First-principles data

Within GFN1-xTB (tight binding), GeSi2N4 (space group Pm) (-1% uniaxial strain along [001]) is found to have a harmonic mean of the directional hole effective masses of 1.954 mₑ, a strain energy of 0.703 meV atom⁻¹ and a tension-positive uniaxial stress of -1.894 GPa.
Within PET-OMAD-S (machine-learned potential), hexagonal molybdenum monophosphide is found to have a Hill-averaged shear modulus GH of 111.8 GPa, a Young's modulus E in the Hill approximation of 286.5 GPa, an elastic modulus C11 of 301.5 GPa, an elastic modulus C12 of 126.3 GPa, an elastic modulus C13 of 185.7 GPa and an elastic modulus C33 of 427.4 GPa.